Computed values

formula  case  functional  remark  result
HCOOH* dissociation to COOH* + H* on (CH3)3CN/Mo(110) with 2.9 (CH3)3CN species/nm²  A = 1.75 nm²  rev-vdW-DF2  this method missed its lab check on clean surfaces' barriers  reaction barrier measured from the adsorbed reactant 0.18 eV; activation energy of the reverse reaction from the separately adsorbed products 0.91 eV
the reaction CH3F* → CH3* + F* on Al-terminated NiAl(100)  -  optB88-vdW//rev-vdW-DF2  the same calculation in rev-vdW-DF2 missed its lab check; a structure isn't fully relaxed; the program warned about an electronic state  reaction barrier measured from the adsorbed reactant 0.21 eV; transition-state energy relative to the gas-phase reactant -0.23 eV
fluorine loss from adsorbed SiClF3 (SiClF3* → SiClF2* + F*) on the Mo/Si-terminated (110) slab of tetragonal MoSi2  -  optB88-vdW//rev-vdW-DF2  the same calculation in rev-vdW-DF2 missed its lab check; DFT didn't follow the whole path  reaction barrier measured from the adsorbed reactant 0.54 eV; transition-state energy relative to the gas-phase reactant 0.02 eV
acac release from adsorbed SiHOC(CH3)(CHC(CH3)(O)) to give adsorbed acac and adsorbed SiH on Sc/Si-terminated ScSi(010) (axes c < a < b)  acac: acetylacetonate  optB88-vdW//rev-vdW-DF2  the same calculation in rev-vdW-DF2 missed its lab check  reaction barrier measured from the adsorbed reactant 0.38 eV
the reaction HfH(cyclo[CCHCHCHCH])Cl* → Hf(cyclo[CCHCHCHCH])Cl* + H* on Hf/N-terminated HfN(100)  -  rev-vdW-DF2  this method missed its lab check  reaction barrier measured from the adsorbed reactant 1.12 eV
(CH3)3CNH2* dissociation to CH3C(CH2)(CH3)NH2* and H* on the Rh(111) surface at a Cp precoverage of 1.9 nm⁻²  A = 1.57 nm²  rev-vdW-DF2  this method missed its lab check on clean surfaces' barriers  reaction barrier measured from the adsorbed reactant 0.78 eV
SiH3F* → SiH2F* + H* on Si-terminated HfSi(210) (b < c < a)  -  r2SCAN+rVV10//rev-vdW-DF2  the same calculation in rev-vdW-DF2 missed its lab check  reaction barrier measured from the adsorbed reactant 0.32 eV; transition-state energy relative to the gas-phase reactant -1.22 eV
elementary step SiH2Cl2* → SiHCl2* + H* on the F-precovered (5.1 per nm²) Si-terminated IrSi(011) surface, axes b < a < c  A = 1.57 nm²  optB88-vdW//rev-vdW-DF2  the same calculation in rev-vdW-DF2 missed its lab check on clean surfaces' barriers; it may split as it lands  reaction barrier measured from the adsorbed reactant 0.16 eV
reaction AlCpI2* → AlCpI* + I* on Al-terminated D023-ZrAl3(110)  -  RPBE//rev-vdW-DF2  -  reaction barrier measured from the adsorbed reactant 0.05 eV; transition-state energy relative to the gas-phase reactant -1.04 eV
reaction IrO(MeCp)* → Ir(MeCp)* + O* on Ir(100)  -  RPBE//rev-vdW-DF2  an adsorbate's ring lies on the surface, and has nearly left its metal  reaction barrier measured from the adsorbed reactant 0.86 eV
SiClCH3(a) → CH3(a) + SiCl(a), CoSi2(110), Co/Si termination  -  optB88-vdW//rev-vdW-DF2  the same calculation in rev-vdW-DF2 missed its lab check  reaction barrier measured from the adsorbed reactant 1.02 eV
reaction Pt(CH3)(Cp)* → Pt(CH3)* + (Cp)* on Pt(111)  -  rev-vdW-DF2  this method missed its lab check; an adsorbate's ring lies on the surface, and has nearly left its metal; the saddle has no imaginary mode on a rigid slab  reaction barrier measured from the adsorbed reactant 0.41 eV
dissociation of adsorbed MoI4 into MoI3* and I* on Si-terminated Mo3Si(110) bearing 3.7 N(CH3)2 per nm²  A = 1.35 nm²  RPBE//rev-vdW-DF2  the layer rearranges into a higher form than its reference, and a lower one may exist; the barrier may be too high, as the path starts above the reactants' lowest state; the search may have missed a lower arrangement of the layer; the reactant is unbound in this method, so this means little  reaction barrier measured from the adsorbed reactant 1.29 eV
SiH3SiH2SiH2(a) → SiH3SiH2(a) + SiH2(a), Ti5Si3(0001), Si/Ti termination  -  rev-vdW-DF2  this method missed its lab check; the program warned about an electronic state; an adsorbate has partly split; only an estimate, as no saddle converged  reaction barrier measured from the adsorbed reactant 0.78 eV
the reaction RuO3(OH)* → RuO3* + OH* on Al/Ru-terminated RuAl(110)  -  rev-vdW-DF2  this method missed its lab check; further bonds break past the saddle  reaction barrier measured from the adsorbed reactant 0.13 eV
reaction AlH2(hfac)* → AlH2* + hfac* on Al/Cu-terminated η2-CuAl(001) (axes b < c < a)  hfac: hexafluoroacetylacetonate  r2SCAN+rVV10//rev-vdW-DF2  the same calculation in rev-vdW-DF2 missed its lab check; only an estimate, as no saddle converged  reaction barrier measured from the adsorbed reactant 1.38 eV; transition-state energy relative to the gas-phase reactant -2.30 eV
the reaction CH3CH(CH3)OH* → CH3CH(CH3)O* + H* on Ru(0001) precovered with 0.6 cymene per nm²  1.59 nm² cell, cymene: p-cymene  RPBE//rev-vdW-DF2  the reactant is unbound in this method, so this means little  reaction barrier measured from the adsorbed reactant 0.80 eV
the reaction Mo(N(CH3)2)3* → Mo(N(CH3)2)2* + N(CH3)2* on Si-terminated Mo5Si3(110)  -  r2SCAN+rVV10//rev-vdW-DF2  the same calculation in rev-vdW-DF2 missed its lab check  reaction barrier measured from the adsorbed reactant 0.02 eV
reaction Ti(N(CH3)2)2Cl2* → Ti(N(CH3)2)2Cl* + Cl* on Si-terminated C54-TiSi2(111) precovered with 3.7 N(CH3)2 per nm²  A = 1.36 nm²  RPBE//rev-vdW-DF2  the saddle has no imaginary mode on a rigid slab; the surface itself rearranges; the layer rearranges into a higher form than its reference, and a lower one may exist; the reactant is unbound in this method, so this means little  reaction barrier measured from the adsorbed reactant 3.99 eV
dissociation of adsorbed Ni(CH2CHCH2)2 into adsorbed Ni(CH2CHCH2)(CH2CHCH) and H on Ni/Si-terminated NiSi(111) at a preadsorbed Si coverage of 2.6 nm⁻²  A = 1.16 nm²  r2SCAN+rVV10//rev-vdW-DF2  the same calculation in rev-vdW-DF2 missed its lab check on clean surfaces' barriers; the barrier may be too low, as DFT didn't follow the whole path  reaction barrier measured from the adsorbed reactant 1.38 eV; transition-state energy relative to the gas-phase reactant -0.60 eV
the reaction Al(acac)I* → AlI* + acac* on Al-terminated Ni2Al3(10-11)  acac: acetylacetonate  optB88-vdW//rev-vdW-DF2  the same calculation in rev-vdW-DF2 missed its lab check  reaction barrier measured from the adsorbed reactant 1.09 eV
splitting of surface-bound AlCl2 into surface-bound AlCl and Cl on the Al/Co-terminated (110) face of CoAl already carrying 5.5 adsorbed phosphorus atoms per square nanometer  A = 0.91 nm²  RPBE//rev-vdW-DF2  the program warned about an electronic state; the saddle has no imaginary mode on a rigid slab; the surface itself rearranges  reaction barrier measured from the adsorbed reactant 1.00 eV
decomposition step of surface-bound cyclic CH2CH2CH2CH2CH to cyclic CH2CH2CH2CHCH plus adsorbed H on Cu(111)  -  RPBE//rev-vdW-DF2  -  reaction barrier measured from the adsorbed reactant 0.68 eV
the reaction SiH3* → SiH2* + H* on Ru/Si-terminated CsCl-type RuSi(110) precovered with 14.4 Si per nm²  0.97 nm² cell  rev-vdW-DF2  this method missed its lab check on clean surfaces' barriers; the surface itself rearranges; the barrier may be too high, as the path starts above the reactants' lowest state  reaction barrier measured from the adsorbed reactant 0.88 eV; activation energy of the reverse reaction from the separately adsorbed products 0.97 eV
the reaction RhCl(CO)2* → Rh(CO)2* + Cl* on Al/Rh-terminated RhAl(110) precovered with 5.9 Cl per nm²  1.01 nm² cell  r2SCAN+rVV10//rev-vdW-DF2  the same calculation in rev-vdW-DF2 missed its lab check on clean surfaces' barriers; an adsorbed state may be short-lived; the saddle has no imaginary mode on a rigid slab  reaction barrier measured from the adsorbed reactant 0.02 eV
Si3H8* → SiH3SiH2SiH2* + H* on Co/Si-terminated CoSi(100) with 0.6 iPr-dad per nm²  1.56 nm² cell, iPr-dad: 1,4-diisopropyl-1,4-diazabutadiene  RPBE//rev-vdW-DF2  an adsorbate has partly split; an adsorbed state may be short-lived; it may split as it lands  reaction barrier measured from the adsorbed reactant 0.06 eV
splitting of surface-bound SiH4 into adsorbed SiH3 and one hydrogen adatom on the silicon-terminated (112) face of tetragonal WSi2 precovered with 6.4 bromine atoms per square nanometer  A = 1.24 nm²  r2SCAN+rVV10//rev-vdW-DF2  the same calculation in rev-vdW-DF2 missed its lab check on clean surfaces' barriers; the surface itself rearranges; the layer has a lower arrangement that the search missed  reaction barrier measured from the adsorbed reactant 0.83 eV
reaction Al(CH3)3* → Al(CH3)2* + CH3* on Al-terminated Al3Ta(110) precovered with 8.6 CH3O per nm²  A = 1.4 nm²  RPBE//rev-vdW-DF2  an adsorbed state may be short-lived; the layer has a lower arrangement that the search missed; the saddle has no imaginary mode on a rigid slab; the surface itself rearranges; the layer rearranges into a higher form than its reference, and a lower one may exist; getting through the layer probably has a higher barrier; the reactant is unbound in this method, so this means little  reaction barrier measured from the adsorbed reactant 3.68 eV
splitting of CH3N(C)CH2CN(CH)CH3* into co-products CH3N(C)CH2CNCH3* and CH* on the (0001) face of cobalt  -  RPBE//rev-vdW-DF2  -  reaction barrier measured from the adsorbed reactant 0.56 eV
reaction MoH2Cp2* → MoHCp2* + H* on Mo/N-terminated β-Mo2N(001)  -  optB88-vdW//rev-vdW-DF2  the same calculation in rev-vdW-DF2 missed its lab check; an adsorbate's ring lies on the surface, and has nearly left its metal; it probably has a faster way to split  reaction barrier measured from the adsorbed reactant 0.46 eV